Calculated properties

| compound | system | method | remark | thermochemical reaction threshold ΔE(0 K) [eV] |
|---|---|---|---|---|
| the gas-phase dissociative ionization e⁻ + AlH(NCO) → AlH⁺ + NCO + 2 e⁻ | - | B2GP-PLYP-D3(BJ)//ωB97X-D3(BJ) | not checked against measurements | 12.07 |
| the gas-phase dissociative electron attachment e⁻ + Co(CO)(NO)(PH3) → Co(NO)(PH3)⁻ + CO | - | B2GP-PLYP-D3(BJ)//ωB97X-D3(BJ) | not checked against measurements; an electronic state is unsure | 1.42 |
| gas-phase dissociative electron attachment e⁻ + SiH3(OtBu) → SiH3 + OtBu⁻ | - | r²SCAN-D4//ωB97X-D3(BJ) | not checked against measurements | 2.69 |
| the gas-phase dissociative electron attachment e⁻ + TiMe → Ti + CH3⁻ | - | ωB97M-V//ωB97X-D3(BJ) | not checked against measurements; a ground state's spin is unsure | 2.06 |
| dissociative attachment (e + PdI → Pd + I⁻, gas phase) | - | r²SCAN-D4//ωB97X-D3(BJ) | not checked against measurements; includes a large, rough spin-orbit shift | -0.58 |
| polar dissociation of an isolated Al(OH)₃ molecule to Al(OH)₂⁺ and OH⁻ by electron impact | - | PBE0-D3(BJ)//ωB97X-D3(BJ) | not checked against measurements; a structure keeps a stray imaginary mode | 11.07 |
| gas-phase dissociative electron attachment e⁻ + PhNHMe → C6H6N (SMILES [NH]c1ccccc1) + CH3⁻ | parent molecule: N-methylaniline | ωB97M-V//ωB97X-D3(BJ) | not checked against measurements | 3.06 |
| the gas-phase dissociative ionization e⁻ + InF(OH) → InF + OH⁺ + 2 e⁻ | - | B2GP-PLYP-D3(BJ)//ωB97X-D3(BJ) | not checked against measurements | 14.36 |
| formation of the GaF₂⁺/I⁻ ion pair in electron collisions with free GaF₂I molecules | - | CCSD(T)//ωB97X-D3(BJ) | not checked against measurements | 9.24 |
| gas-phase ion-pair formation e⁻ + tBuCOOH → (CH3)3CCO⁺ + OH⁻ + e⁻ | parent molecule: pivalic acid | CCSD(T)//ωB97X-D3(BJ) | not checked against measurements | 9.25 |
| O atom elimination from RhOCl₂ upon gas-phase electron capture to leave the RhCl₂⁻ anion | - | B2GP-PLYP-D3(BJ)//ωB97X-D3(BJ) | not checked against measurements | 0.58 |
| the gas-phase dissociative electron attachment e⁻ + POCl3 → PCl3 + O⁻ | - | r²SCAN-D4//ωB97X-D3(BJ) | not checked against measurements | 3.85 |
| gas-phase EI fragmentation CO(OH)₂ + e⁻ → [C(OH)₂]⁺ + O + 2e⁻ | parent molecule: carbonic acid | r²SCAN-D4//ωB97X-D3(BJ) | - | 15.58 |
| neutral loss of O₂CH on electron ionization of gaseous Cu(O₂CH)₂ (products: Cu(O₂CH)⁺ + O₂CH + 2 e⁻) | - | ωB97M-V//ωB97X-D3(BJ) | not checked against measurements | 12.53 |
| formation of the GaCl₂⁺/H⁻ ion pair in electron collisions with free GaHCl₂ molecules | - | ωB97M-V//ωB97X-D3(BJ) | not checked against measurements | 10.64 |
| the gas-phase dissociative electron attachment e⁻ + SiH3(OtBu) → SiH2(OtBu) + H⁻ | - | r²SCAN-D4//ωB97X-D3(BJ) | not checked against measurements | 3.03 |
| the gas-phase dissociative ionization e⁻ + RhCp(NMe3) → Rh(NMe3)⁺ + Cp + 2 e⁻ | - | PBE0-D3(BJ)//ωB97X-D3(BJ) | not checked against measurements; a ground state's spin is unsure | 9.02 |
| formation of the NbF⁺/O⁻ ion pair in electron collisions with free NbOF molecules | - | CCSD(T)//ωB97X-D3(BJ) | not checked against measurements; some of this molecule's thresholds have a large triples correction | 13.62 |
| gas-phase dissociative electron attachment e⁻ + WOCl4(SMe2) → WCl4(SMe2) + O⁻ | - | ωB97M-V//ωB97X-D3(BJ) | not checked against measurements | 3.96 |
| the gas-phase dissociative ionization e⁻ + SiF3(SH) → SiF2(SH)⁺ + F + 2 e⁻ | - | CCSD(T)//ωB97X-D3(BJ) | not checked against measurements | 14.80 |
| gas-phase dissociative electron attachment e⁻ + ZnEt2(AsH3) → ZnEt(AsH3) + C2H5⁻ | - | PBE0-D3(BJ)//ωB97X-D3(BJ) | not checked against measurements | 3.08 |
| the gas-phase dissociative ionization e⁻ + Ta(NtBu)H → TaH + NtBu⁺ (rearranged) + 2 e⁻ | - | ωB97M-V//ωB97X-D3(BJ) | not checked against measurements; unsure, as CCSD(T) disagrees; a ground state's spin is unsure; spin-contaminated; lacks the spin-orbit correction | 11.97 |
| gas-phase dissociative ionization e⁻ + Si(NEt2) → Si⁺ + NEt2 + 2 e⁻ | - | r²SCAN-D4//ωB97X-D3(BJ) | not checked against measurements | 12.03 |
| the gas-phase ion-pair formation e⁻ + C2F5CN → C2F5⁺ + CN⁻ + e⁻ | parent molecule: pentafluoropropionitrile | r²SCAN-D4//ωB97X-D3(BJ) | not checked against measurements | 10.04 |
| gas-phase dissociative ionization e⁻ + ZnMe → Zn⁺ + CH3 + 2 e⁻ | - | ωB97M-V//ωB97X-D3(BJ) | not checked against measurements | 10.08 |
| gas-phase dissociative ionization e⁻ + Si(allyl)Cl3 → Si(allyl)Cl2 + Cl⁺ + 2 e⁻ | - | ωB97M-V//ωB97X-D3(BJ) | not checked against measurements | 17.85 |
| formation of the In(OH)⁺/F⁻ ion pair in electron collisions with free InF(OH) molecules | - | PBE0-D3(BJ)//ωB97X-D3(BJ) | not checked against measurements | 8.57 |
| the gas-phase ion-pair formation e⁻ + Ga(O)Me → GaMe⁺ + O⁻ + e⁻ | - | ωB97M-V//ωB97X-D3(BJ) | not checked against measurements; unsure, as CCSD(T) disagrees | 10.57 |
| O atom elimination from TaOF₃ upon gas-phase electron capture to leave the TaF₃⁻ anion | - | ωB97M-V//ωB97X-D3(BJ) | not checked against measurements | 7.08 |
| gas-phase dissociative electron attachment e⁻ + SbH(NHMe)2 → SbH(NHMe) + NHMe⁻ | - | B2GP-PLYP-D3(BJ)//ωB97X-D3(BJ) | not checked against measurements | 2.08 |
| formation of the SiHF⁺/H⁻ ion pair in electron collisions with free SiH₂F molecules | - | r²SCAN-D4//ωB97X-D3(BJ) | not checked against measurements | 11.26 |
| gas-phase dissociative electron attachment e⁻ + InMe(OSiH3) → In(OSiH3) + CH3⁻ | - | B2GP-PLYP-D3(BJ)//ωB97X-D3(BJ) | not checked against measurements | 0.49 |